Computed values

r2SCAN meta-GGA run on a-InGaZnO4, Zn atom (bonded to 3 O; to 4 O without the defect; 1.70 Å from the defect) at an O vacancy holding one H (charge -1; as H on metal; the missing O was bonded to 3 In and 1 Zn; nearest metals Zn at 1.5 Å, Zn at 1.7 Å, Zn at 1.8 Å, Zn at 2.4 Å and Zn at 3.2 Å) (remark: such values missed their lab check; a learned potential made the glass; metals trap two of the electrons, and in HSE06 such forms are almost never as stable as charge +1; includes a lasting rearrangement of the glass) finished: nuclear quadrupole coupling constant C_Q of ⁶⁷Zn = 16.1 MHz, asymmetry parameter η of the electric field gradient tensor = 0.76